## MnPdO$_4$ (space group P2$_1$/c, no. 14), Ag$_{\mathrm{Pd}}$, 1 out of 6
r2SCAN+rVV10 results
calculated electronic gap between occupied and empty levels: 0.133 eV

## In3N2As (space group P3m1), Ga substituting for In (site 1 of 6), 1 in 18
GGA-PBEsol results
calculated electronic gap between occupied and empty levels: 0.000 eV

## ordered In$_{0.125}$Al$_{0.875}$N (space group Cm, no. 8), V$_{\mathrm{Al}}^{0}$ (site 2 of 5), supercell of 32 atoms
revPBE0 results
calculated electronic gap between occupied and empty levels: 2.107 eV
M$_{tot}$ per cell: 1 μB
largest atomic spin magnetic moment: 0.548 μB

## CuIn$_3$As$_2$Se$_2$ (space group P$\bar{4}$m2, no. 115), Cu$_{\mathrm{As}}^{0}$, supercell of 32 atoms
HSE results
calculated electronic gap between occupied and empty levels: 0.000 eV

## Mg$_6$NiO$_8$ (space group Fm$\bar{3}$m, no. 225)
DD-RSH-CAM results
calculated electronic gap between occupied and empty levels: 5.157 eV

## In$_2$Ga$_2$PAs$_3$ (space group P$\bar{4}$m2, no. 115)
PBEsol+D3 results
calculated electronic gap between occupied and empty levels: 0.095 eV

## CdHg3STe3 (space group Amm2)
HSE results
calculated electronic gap between occupied and empty levels: 0.136 eV

## In5Ga3P4As4 (space group Cm), Ru substituting for Ga (site 2 of 3), 1 in 6
HSE results
calculated electronic gap between occupied and empty levels: 0.000 eV

## epsilon-InSe
DFT-LDA results
calculated electronic gap between occupied and empty levels: 0.154 eV

## chalcopyrite ZnSnSb$_2$, Pd$_{\mathrm{Zn}}$, 1 out of 10
r2SCAN+rVV10 results
calculated electronic gap between occupied and empty levels: 0.000 eV

## GdTaO4 (space group P2/c), Si substituting for O (4-fold site), 1 in 16
HSEsol results
calculated electronic gap between occupied and empty levels: 1.650 eV
M$_{tot}$ per cell: 28 μB
largest atomic spin magnetic moment: 6.942 μB

## Pb$_4$Sn$_2$S$_3$Se$_3$ (space group Pmm2, no. 25)
r²SCAN results
calculated electronic gap between occupied and empty levels: 0.133 eV

## CdHg$_5$STe$_5$ (space group Cm, no. 8), Zn$_{\mathrm{Hg}}$ (site 5 of 5), 1 out of 15
r²SCAN results
calculated electronic gap between occupied and empty levels: 0.000 eV

## Lu$_2$AlNbO$_7$ (space group Cm, no. 8), V$_{\mathrm{Lu}}^{0}$, supercell of 33 atoms
DSH results
calculated electronic gap between occupied and empty levels: 4.746 eV
M$_{tot}$ per cell: 3 μB
largest atomic spin magnetic moment: 0.829 μB

## BaSi$_2$ (space group P4$_3$32, no. 212), La$_{\mathrm{Ba}}$, 1 out of 8
AM05 results
calculated electronic gap between occupied and empty levels: 0.000 eV

## In$_4$Ga$_3$AlSb$_8$ (space group Pm, no. 6), Hg$_{\mathrm{Ga}}$ (site 1 of 3), 1 out of 6
BEEF-vdW results
calculated electronic gap between occupied and empty levels: 0.000 eV

## Sr$_3$Al$_2$Hf$_3$O$_{12}$ (space group R3, no. 146), V$_{\mathrm{O}}^{0}$ (site 1 of 4), supercell of 40 atoms
HSE results
calculated electronic gap between occupied and empty levels: 2.727 eV

## InSbTe$_2$ (space group P4/mmm, no. 123)
optB88-vdW results
calculated electronic gap between occupied and empty levels: 0.000 eV

## Nb$_2$Se, 2D sheet
vdW-DF2 results
calculated electronic gap between occupied and empty levels: 0.000 eV

## CsKCdSn (space group Amm2, no. 38)
DFT-LDA results
calculated electronic gap between occupied and empty levels: 0.070 eV

## Ba$_2$V$_3$O$_9$ (space group P2$_1$, no. 4), Ti$_{\mathrm{V}}$ (site 3 of 3), 1 out of 6
AM05 results
calculated electronic gap between occupied and empty levels: 0.363 eV

## InBiO$_4$ (space group Cmmm, no. 65), S$_{\mathrm{O}}$ (next to 2 Bi and 1 In), 1 out of 16
B1WC results
remark: doubtful: the k-points may have missed a band edge, or a crossing of bands
calculated electronic gap between occupied and empty levels: 0.350 eV

## ilmenite NiTiO3 (space group R-3), Ru substituting for Ni, 1 in 8
HSE results
remark: not the ground state
calculated electronic gap between occupied and empty levels: 2.304 eV
M$_{tot}$ per cell: 14 μB
largest atomic spin magnetic moment: 1.740 μB

## Sn$_4$PtS$_{10}$ (space group P$\bar{3}$m1, no. 164), P$_{\mathrm{S}}$ (site 3 of 5), 1 out of 30
HSE06+D3(BJ) results
calculated electronic gap between occupied and empty levels: 0.797 eV
M$_{tot}$ per cell: 1 μB
largest atomic spin magnetic moment: 0.304 μB

## kesterite-type Cu$_2$ZnSnSe$_4$, Pd$_{\mathrm{Sn}}$, 1 out of 4
r²SCAN results
calculated electronic gap between occupied and empty levels: 0.000 eV

## B$_5$N$_3$P$_2$ (space group Imm2, no. 44)
vdW-DF-cx results
calculated electronic gap between occupied and empty levels: 0.156 eV

## Sr$_4$RuGaO$_8$ (space group Cmmm, no. 65), V$_{\mathrm{O}}^{0}$ (next to 1 Ru), supercell of 28 atoms
HSE12s results
remark: not the ground state
calculated electronic gap between occupied and empty levels: 1.470 eV
M$_{tot}$ per cell: 6 μB
largest atomic spin magnetic moment: 2.219 μB

## CdSnPAs (space group P1, no. 1), Se$_{\mathrm{P}}$, 1 out of 10
rev-vdW-DF2 results
calculated electronic gap between occupied and empty levels: 0.000 eV

## ordered Ba$_{0.25}$Ca$_{0.75}$Se (space group P6$_3$/mmc, no. 194), V$_{\mathrm{Se}}^{0}$ (next to 3 Ba and 3 Ca), supercell of 48 atoms
DFT-LDA results
calculated electronic gap between occupied and empty levels: 0.206 eV

## Sn$_3$Ge$_8$Si (space group P3m1, no. 156), As$_{\mathrm{Si}}$, 1 out of 4
HSE results
calculated electronic gap between occupied and empty levels: 0.000 eV

## HfPtSi (space group Pnma), Ge substituting for Si, 1 in 8
r2SCANh+SOC results
calculated electronic gap between occupied and empty levels: 0.000 eV

## Ag$_2$GeSeTe$_2$ (space group Cm, no. 8), Bi$_{\mathrm{Te}}$, 1 out of 12
HSE results
calculated electronic gap between occupied and empty levels: 0.000 eV